First-principles data

V6GaSn (No. 200)
functional: r2SCAN
bulk modulus: 125 GPa

potassium calcium triiodide (No. 63)
functional: r2SCAN
energy of formation: -1.8 eV per atom

Mg7CdTa16O48 (No. 69)
functional: HSE06
net moment: 0.0 μB per atom

(0 1 3)-oriented Ca3Ag3Zn8 surface (No. 71)
functional: r2SCAN+rVV10
work function: 3.2 eV

InGa3Se4 (No. 186)
functional: r2SCAN+rVV10
energy of formation: -0.7 eV per atom

MgZrN2 (No. 156)
functional: r2SCAN
energy of formation: -1.5 eV per atom

ZnIn2SnSb4 (No. 82)
functional: r2SCAN+rVV10
density: 5.70 g/cm³
energy above competing phases: 4 meV/atom
cohesive energy: 2.84 eV/atom

In3Al8BiP12 (No. 1), carriers: holes
functional: HSE06
hole mass in HSE06, in the lightest direction: 0.28 mₑ
hole mass in HSE06, in the heaviest direction: 2.26 mₑ
assured density-of-states mass of the holes in HSE06: 0.68 mₑ
complexity factor of the holes in HSE06: 1.7
assured complexity factor of the holes in HSE06: 1.4
least vertical distance from the holes' band to the next, near its edge, in HSE06: 1.35 eV

(1 1 6)-oriented ThCu2Si2 surface (No. 139)
functional: r2SCAN
work function: 3.9 eV

BaCuTe2 (No. 14)
functional: r2SCAN+rVV10
density: 6.45 g/cm³
energy above competing phases: 74 meV/atom
cohesive energy: 3.86 eV/atom
states at Fermi level: 0.11 per eV per atom

TiFeGe (P-62m)
functional: r2SCAN
shear modulus: 79 GPa
Young's modulus: 200 GPa

Pr3Th5As8 (No. 166), point defect N_i
functional: r2SCAN+rVV10
remark: 4f moments left out
volume that one added N atom takes up: 7.7 Å³
change of the cell's net moment with one N atom added: 0.00 μB